Calculated properties

We ran r2SCAN on VFe6Ge [#123] and found that its K0 is 137 GPa.
When MnSiF6 [#148] is calculated with r2SCAN+U, the K0 is 27 GPa.
We ran r2SCAN on CuFeIrS4 [Imma] and found that its K0 is 109 GPa.
We ran r2SCAN+rVV10 on ReHg8As7P8 [#1] and found that its K0 is 38 GPa.
We ran r2SCAN on Co4In3Sn [R-3m] and found that its K0 is 136 GPa.
We ran r2SCAN on MgSnF6 [R-3] and found that its K0 is 22 GPa.
When ordered ZnSe0.25S0.75 [#160] is calculated with r2SCAN, the K0 is 75 GPa.
We ran r2SCAN+rVV10 on Na3SnSb3 [Cm] and found that its K0 is 24 GPa.
We ran r2SCAN+U on Ni5GeO4(BO3)2 [#62] and found that its K0 is 193 GPa.
We ran r2SCAN on In2Se2S [#9] and found that its K0 is 23 GPa.
When MgPd2Ag [#139] is calculated with r2SCAN, the K0 is 124 GPa.
When LaPd3Si2 [#12] is calculated with r2SCAN, the K0 is 133 GPa.